DFT results

With PW91, we obtain for In₃GaPAs₃ in R3m (-3% uniaxial strain parallel to [112̄0]) a V/N of 27.4 Å3/atom.
Calculations on In₄Te₂SeS in I4̄m2 (under biaxial strain of +4.5% in the (001) plane) with PET-MAD-S 1.6 (machine-learned potential) yield a V/N of 28.8 Å3/atom.